DFT results

r²SCAN run on Co8MnY3 (space group R3m, #160) finished: zz component of the Mn electric-field-gradient tensor in its principal axis system = 0.29 ×10²¹ V/m², EFG asymmetry parameter η at the Mn site = 0.00, magnitude of the Mn quadrupole coupling constant = 2.34 MHz, highest nuclear quadrupole resonance frequency of manganese = 0.701 MHz
r²SCAN run on Y3RhSn3 (space group C2/m) finished: D(EF) with spin-orbit interaction = 0.58 per eV per atom
r²SCAN run on InCo2Sc8 (space group Imm2, #44) finished: Sc 3d PDOS per atom integrated over occupied states = 1.9, centroid of the occupied Sc 3d PDOS (EF = 0) = -1.40 eV, Co 3d PDOS per atom integrated over occupied states = 7.8, centroid of the occupied Co 3d PDOS (EF = 0) = -2.01 eV, In 5s PDOS per atom integrated over occupied states = 1.3, centroid of the occupied In 5s PDOS (EF = 0) = -6.34 eV
r²SCAN+U run on PuMnCsF6 (space group P312, #149) finished: average Cs Bader charge = 0.94 e, average Mn Bader charge = 1.64 e, average Pu Bader charge = 2.30 e, average F Bader charge = -0.81 e
r²SCAN run on Cs2CaRuH6 (space group P-3m1) finished: E_f = -0.40 eV atom⁻¹
r²SCAN run on Cu2YSi2 (space group I4/mmm, #139) finished: imaginary dielectric function ε2 (interband only) at 0.5 eV = 19, imaginary dielectric function ε2 (interband only) at 0.75 eV = 20, imaginary dielectric function ε2 (interband only) at 1 eV = 17, imaginary dielectric function ε2 (interband only) at 1.25 eV = 18, imaginary dielectric function ε2 (interband only) at 1.5 eV = 20, imaginary dielectric function ε2 (interband only) at 2 eV = 18
HSE run on Li3RhO3 (space group R-3) finished: calculated minimum direct band gap = 3.64 eV, calculated Eg^SOC = 3.54 eV
r²SCAN run on PdRh4Ti5 (space group Pmmm, #47) finished: total magnetic moment per atom = 0.00 μB per atom
r²SCAN run on Ga3CoY (space group Pm-3m, #221) finished: optical dielectric constant (real part, 633 nm) = 8.3, imaginary permittivity ε″ at 633 nm = 28
r²SCAN+U run on CoNiLa3SrO8 (space group Pm, #6) finished: conduction-band density-of-states effective mass = 4.5 m_e, effective density of states at the conduction band edge at room temperature = 2.4e+20 cm^-3, spacing of the two lowest conduction bands in the spin channel of the CBM = 1.15 eV, hole effective mass mp* = 4.0 m_e, m*_DOS,h = 6.2 m_e, effective density of states for holes at room temperature = 3.8e+20 cm^-3
r²SCAN run on BiNi2Hf2 (space group P4/mbm, #127) finished: shortest Ni–Ni distance = 2.41 Å, shortest Hf–Ni distance = 2.70 Å, shortest Ni–Bi distance = 2.74 Å
r²SCAN run on Nb5Fe4Si4 (space group I4/m) finished: ρλ product along the least favorable axis = 31.2 ×10⁻¹⁶ Ω m²